{"compound": "hexagonal K₆CdTe₄", "space_group": "P6₃mc", "system": "neutral K vacancy (9-fold site), 44-atom cell, from the pure elements", "method": "SOGGA", "remark": "doubtful: it includes the strain energy of another functional's geometry", "defect formation energy [eV]": 2.52}
{"compound": "tetragonal Mg₄RhNi", "space_group": "P4/mmm", "system": "neutral Ni vacancy, 24-atom cell, from the pure elements", "method": "HSE06", "remark": "doubtful: it includes the strain energy of another functional's geometry", "defect formation energy [eV]": 0.84}
{"compound": "hexagonal Ba₃RuN₃", "space_group": "P6₃/m", "system": "neutral N vacancy, 28-atom cell, from the pure elements", "method": "MACE-MPA-0 (machine-learned potential)", "defect formation energy [eV]": 1.48}
{"compound": "monoclinic Zn₇S₂Se₅", "space_group": "Cm", "system": "neutral Se vacancy (site 5 of 5), 42-atom cell, from the pure elements", "method": "PBEsol", "defect formation energy [eV]": 3.41}
{"compound": "tetragonal Ag₂GaAlSe₄", "space_group": "I4̄", "system": "neutral Al vacancy, 32-atom cell, from the pure elements", "method": "PET-MAD-S 1.6 (machine-learned potential)", "defect formation energy [eV]": 4.42}
{"compound": "rhombohedral Y₅Zr₃N₈", "space_group": "R3̄m", "system": "neutral Zr vacancy, 32-atom cell, from the pure elements", "method": "r2SCAN+SOC", "remark": "doubtful: it includes the strain energy of another functional's geometry", "defect formation energy [eV]": 5.26}
{"compound": "tetragonal Ca₂TiRh₄As₃", "space_group": "P4̄m2", "system": "neutral Rh antisite on the As site (5-fold site), 30-atom cell, from the pure elements", "method": "PET-OMAD-S (machine-learned potential)", "defect formation energy [eV]": 2.47}
{"compound": "monoclinic Y₂GaSnGe", "space_group": "P2₁/m", "system": "neutral Y vacancy, 30-atom cell, from the pure elements", "method": "LDA", "remark": "doubtful: it includes the strain energy of another functional's geometry", "defect formation energy [eV]": 3.92}